DFT results

TiN(001)/a-ZrO2/TiN(001) sandwich structure with 5.2 additional oxygen atoms per square nanometre, interface no. 2
functional: hybrid DFT (HSE06)
remark: one small model of the interface; this method failed its lab check on electron barriers
valence band offset between the electrode Fermi level and the oxide VBM: 3.11 eV

stack of orthorhombic Hf0.5Zr0.5O2 between TiN(111) electrodes with 5.6 more O per nm², interface no. 1
functional: LAK
remark: one small model of the interface; the same calculation in HSE06 failed its lab check on electron barriers
valence band offset between the electrode Fermi level and the oxide VBM: 4.46 eV

stack of monoclinic HfO2(010) between TiN(001) electrodes with 7.5 more O per nm², interface no. 2
functional: hybrid DFT (HSE06)
remark: one small model of the interface; this method failed its lab check on electron barriers
valence band offset between the electrode Fermi level and the oxide VBM: 3.45 eV

stack of monoclinic HfO2(001) between TaC(001) electrodes, interface no. 2
functional: DFT (PBEsol)
remark: one small model of the interface; the same calculation in HSE06 failed its lab check on electron barriers
valence band offset between the electrode Fermi level and the oxide VBM: 3.45 eV

stack of orthorhombic Hf0.5Zr0.5O2 between W(001) electrodes, interface no. 1
functional: LAK
remark: one small model of the interface; the same calculation in HSE06 failed its lab check on electron barriers
valence band offset between the electrode Fermi level and the oxide VBM: 3.80 eV

O-enriched Mo(110)/a-Al2O3/Mo(110) stack (+6.2 O/nm²), interface no. 2
functional: hybrid DFT (HSE06)
remark: one small model of the interface; this method failed its lab check on electron barriers
valence band offset between the electrode Fermi level and the oxide VBM: 3.72 eV

stack of monoclinic HfO2(001) between Ti3AlC(001) electrodes, interface no. 2
functional: hybrid DFT (HSE06)
remark: one small model of the interface; run without spin; this method failed its lab check on electron barriers
valence band offset between the electrode Fermi level and the oxide VBM: 4.82 eV

O-enriched W(110)/a-Al2O3/W(110) stack (+6.2 O/nm²), interface no. 1
functional: LAK
remark: one small model of the interface; the same calculation in HSE06 failed its lab check on electron barriers
valence band offset between the electrode Fermi level and the oxide VBM: 3.38 eV

amorphous Al2O3 film with TaN(001) top and bottom electrodes, interface no. 2
functional: DFT (r2SCAN)
remark: one small model of the interface; the same calculation in HSE06 failed its lab check on electron barriers
valence band offset between the electrode Fermi level and the oxide VBM: 3.72 eV

TaN(001)/a-SiO2/TaN(001) sandwich structure with 4.0 additional oxygen atoms per square nanometre, interface no. 1
functional: DFT (PBEsol)
remark: one small model of the interface; the same calculation in HSE06 failed its lab check on electron barriers
valence band offset between the electrode Fermi level and the oxide VBM: 3.00 eV

a stack of monoclinic HfO2(010) between W(110) electrodes, interface 2
functional: DFT (PBEsol)
remark: one small model of the interface; the same calculation in HSE06 failed its lab check on electron barriers
valence band offset between the electrode Fermi level and the oxide VBM: 2.80 eV

TaN(001)/a-HfO2/TaN(001) sandwich structure with 4.8 additional oxygen atoms per square nanometre, interface no. 2
functional: DFT (PBEsol)
remark: one small model of the interface; the same calculation in HSE06 failed its lab check on electron barriers
valence band offset between the electrode Fermi level and the oxide VBM: 2.96 eV